DFT results

| Formula | Symmetry | Case | Functional | Heat of solution of Zn on Nb's site [eV] | Heat of solution of Zn on Nb's site at saturation [eV] | Change of volume by one atom of Zn on Nb's site [Å³] | Binding energy of Zn on Nb's site with a vacancy [eV] |
|---|---|---|---|---|---|---|---|
| Nb₃Ga₂ | P4/mbm | dilute Zn dopant | r²SCAN | 0.65 | 0.85 | -1.7 | 0.66 |